Simulation summary

compound  symmetry  functional  site moments (Th) [μB]
BiTh  Pm3̄m  r2SCAN+rVV10  0.38